{"formula": "Ga(OH)2(H2O)–AsH2 + H2O (aqueous Ga–As cleavage, GaAs cluster model)", "case": "1 further explicit water, in pure water, hydrolysis", "xc": "ωB97M-V/SMD//B3LYP-D4", "remark": "this method missed its lab check; includes the metal's uptake of water; the metal may hold too few waters", "Gibbs free energy of association of the separated reactants into the reactant complex at 25 °C [kJ/mol]": 6.1, "Gibbs energy of the first transition state relative to the separated reactants (3 H transfers, 25 °C) [kJ/mol]": 83.4, "G(intermediate) − G(separated reactants) at 25 °C (bond intact, no new metal-bound group other than water) [kJ/mol]": 34.1, "Gibbs energy of the second transition state relative to the separated reactants (Ga-O forms and Ga-As breaks, 25 °C) [kJ/mol]": 63.0, "ΔG of the product complex vs. separated reactants (25 °C) [kJ/mol]": 17.9}
{"formula": "aqueous cleavage of the In-O bond of In(OH)2(H2O)-OZn(OH)(H2O)2 (a cluster model of an oxide of In, Ga, Zn or Sn, such as IGZO or ITO) by HCl", "case": "3 extra explicit H2O, [preassociated etchant] = 1 M, via initial coordination of the entering group to the metal", "xc": "LC-ωPBE-D3(BJ)/SMD//B3LYP-D4", "remark": "this method missed its lab check; includes the metal's uptake of water; the metal may hold too few waters; forms with a further bridge, which can be much lower, were left out", "Gibbs free energy of association of the separated reactants into the reactant complex at 25 °C [kJ/mol]": -57.6, "ΔG of TS1 for In-Cl bond formation at 25 °C with respect to the separate reactants [kJ/mol]": -44.2, "Gibbs free energy of the first intermediate (bond intact, new non-water ligand on the metal) relative to the separated reactants at 25 °C [kJ/mol]": -74.3, "ΔG of TS2 vs. separated reactants (H transfer, 25 °C) [kJ/mol]": -51.8, "relative free energy of the bond-intact second intermediate bearing a new non-aqua ligand on the metal (25 °C, sum of isolated reactants set to zero) [kJ/mol]": -51.0, "ΔG(TS3, In–O cleavage) vs. separated reactants at 25 °C [kJ/mol]": -47.0}